Computed values

| Compound | Symmetry | System | Method | Result |
|---|---|---|---|---|
| C15 TiCo$_{2}$ | - | - | LDA | formation enthalpy -0.40 eV/atom |
| BaSrAu$_{2}$P$_{2}$ | Pmm2 | 2 + 2 superlattice | r2SCAN | volume 24.6 A^3/atom |
| Nb2Ni3 | P4/nmm | - | PBEsol | theoretical E$_{g}$ 0.00 eV |
| MoPdCoNiGe2 | P4mm | 1/1 superlattice | PBEsol+DMFT | maximum dynamically screened moment of a d shell in the paramagnetic state 0.268 μB; largest instantaneous d-shell magnetic moment 1.811 μB; ratio of the quasiparticle effective mass to the band mass 1.356 |